Simulation summary

formula  space group  theory  result
SrLa4Bi5  Immm, orthorhombic  r²SCAN+rVV10  La 5d orbital occupancy per atom 2.0; La 4f orbital occupancy per atom 0.1; occupied La 4f band center relative to the Fermi level -0.68 eV; Bi 6s orbital occupancy per atom 1.7; occupied Bi 6s band center relative to the Fermi level -9.74 eV; Bi 6p orbital occupancy per atom 3.9
Ca2(BO3)Cl  P2_1/c, monoclinic  DFT-r2SCAN  B 2p orbital occupancy per atom 1.0; barycentre of the filled part of the B 2p band referenced to the valence band edge Ev -3.94 eV; O 2p orbital occupancy per atom 5.1; barycentre of the filled part of the O 2p band referenced to the valence band edge Ev -2.25 eV; Cl 3p orbital occupancy per atom 5.7; barycentre of the filled part of the Cl 3p band referenced to the valence band edge Ev -2.33 eV
Mn3Fe  Cmmm, orthorhombic  DFT-r2SCAN  Mn 3d orbital occupancy per atom 5.7; occupied Mn 3d band center relative to the Fermi level -2.48 eV; Fe 3d orbital occupancy per atom 6.7; occupied Fe 3d band center relative to the Fermi level -2.73 eV
C13H14BrNO  P-1, triclinic  r²SCAN+rVV10  N 2p orbital occupancy per atom 3.7; barycentre of the filled part of the N 2p band referenced to the valence band edge Ev -5.89 eV; Br 4p orbital occupancy per atom 5.0; barycentre of the filled part of the Br 4p band referenced to the valence band edge Ev -2.92 eV
TaPd2Pt8  C2/m, monoclinic  DFT-r2SCAN  Ta 5d orbital occupancy per atom 3.7; occupied Ta 5d band center relative to the Fermi level -4.08 eV; Pd 4d orbital occupancy per atom 9.3; occupied Pd 4d band center relative to the Fermi level -2.69 eV; Pt 5d orbital occupancy per atom 8.9; occupied Pt 5d band center relative to the Fermi level -3.50 eV
Rb2PdBrCl3  Amm2, orthorhombic  r²SCAN+rVV10  Rb 4p orbital occupancy per atom 6.0; barycentre of the filled part of the Rb 4p band referenced to the valence band edge Ev -9.28 eV; Pd 4d orbital occupancy per atom 8.8; barycentre of the filled part of the Pd 4d band referenced to the valence band edge Ev -1.46 eV; Br 4p orbital occupancy per atom 5.5; barycentre of the filled part of the Br 4p band referenced to the valence band edge Ev -1.66 eV
AgZn  Cmcm  DFT-r2SCAN  Ag 4d orbital occupancy per atom 9.9; occupied Ag 4d band center relative to the Fermi level -5.21 eV; Zn 3d orbital occupancy per atom 10; occupied Zn 3d band center relative to the Fermi level -7.81 eV
Mg3FeAl12Si4O24(BO3)4  Pm, monoclinic  r²SCAN+U  Fe 3d orbital occupancy per atom 6.2; barycentre of the filled part of the Fe 3d band referenced to the valence band edge Ev -3.17 eV; Al 3p orbital occupancy per atom 0.7; barycentre of the filled part of the Al 3p band referenced to the valence band edge Ev -6.09 eV; Si 3p orbital occupancy per atom 0.9; barycentre of the filled part of the Si 3p band referenced to the valence band edge Ev -6.25 eV
BaBe(PO4)F  Cc  DFT-r2SCAN  F 2p orbital occupancy per atom 5.7; barycentre of the filled part of the F 2p band referenced to the valence band edge Ev -2.81 eV
RbNaGeO3  Pna21  DFT-r2SCAN  O 2p orbital occupancy per atom 5.1; barycentre of the filled part of the O 2p band referenced to the valence band edge Ev -1.67 eV
Y2Ni4InGa3  P-4m2, tetragonal  DFT-r2SCAN  Y 4d orbital occupancy per atom 2.0; occupied Y 4d band center relative to the Fermi level -2.50 eV; Ni 3d orbital occupancy per atom 8.9; occupied Ni 3d band center relative to the Fermi level -1.91 eV; In 5s orbital occupancy per atom 1.1; occupied In 5s band center relative to the Fermi level -6.22 eV
RhPdCu  P4/nmm, tetragonal  DFT-r2SCAN  Rh 4d orbital occupancy per atom 8.2; occupied Rh 4d band center relative to the Fermi level -2.91 eV; Pd 4d orbital occupancy per atom 9.4; occupied Pd 4d band center relative to the Fermi level -2.56 eV; Cu 3d orbital occupancy per atom 9.7; occupied Cu 3d band center relative to the Fermi level -2.45 eV